When MgCd2CoO4 (#8) (-1.5% [001] uniaxial strain) is calculated with HSEsol, the largest spin moment on one atom is 2.437 μB.
When Li2CuBi (Fm-3m) is calculated with WC, the density of states within about 0.2 eV of the Fermi level is 0.342 states/eV per atom and the mean Fermi velocity is 7.291 10⁵ m/s.
We ran PET-MAD-S 1.6 (machine-learned potential) on rock-salt aluminum antimonide (#225) and found that its formation energy is 0.04 eV per atom. As measured, AlSb (sphalerite, F-43m) has a formation enthalpy of -12.44 kcal/mol, or -0.2697 eV/atom (298 K, extrapolated from 800 K with constant ΔCp, solid-electrolyte emf).
We ran rSCAN on Sn2Si2CGe3 (#38) (remark: doubtful: it includes the strain energy of another functional's geometry) and found that its formation energy is 0.35 eV per atom.
We ran r²SCAN+D3(BJ) on AlB3N4 (Imm2) (at 1.5 GPa) and found that its volume is 9.5 Å³ per atom.
We ran DFT-r2SCAN on a 2D slab of MoS2 (molybdenum disulfide) (remark: without LO-TO splitting) and found that its highest zone-center phonon frequency is 471 cm⁻¹.
When ordered MoS0.5Se1.5 (#156) ((0001) in-plane biaxial strain of +0.75%) is calculated with PBE+D3(BJ) (remark: without LO-TO splitting), the highest zone-center phonon frequency is 429 cm⁻¹.
When Ti6CN5 (#12) ((100) in-plane biaxial strain of +1.5%) is calculated with PET-OMat-S (machine-learned potential), the volume is 9.9 Å³ per atom.
We ran PET-OMAD-S (machine-learned potential) on Au6GaSb (Pmm2) (remark: doubtful: it relaxed to a cell whose proportions differ from the given one's by over 8%) and found that its lowest optical phonon at the zone centre (negative if imaginary) is 24.39 cm⁻¹.
We ran PBE+U on K2SrCo2F8 (#166) and found that its largest spin moment on one atom is 2.750 μB.
We ran rSCAN on Y2HfTiO7 (#8) ((010) in-plane biaxial strain of -2%) and found that its calculated band gap is 4.60 eV.
We ran GW (G0W0@PBE) on cinnabar-type mercury selenide and found that its calculated smallest direct gap is 1.120 eV. In the lab, HgSe (F-43m) shows a band gap of 0.0 eV (zero-gap material).